DFT results

We ran r2SCAN on orthorhombic Ba2CaWN4 (space group Fddd) and found that its compression modulus is 84 GPa.
When hexagonal ScNi3CuB (space group P6/mmm) is calculated with r2SCAN, the compression modulus is 174 GPa.
When MoGa5 (space group R-3c) is calculated with r2SCAN, the compression modulus is 109 GPa.
We ran r2SCAN on orthorhombic TaRhP (space group Pnma) and found that its compression modulus is 259 GPa.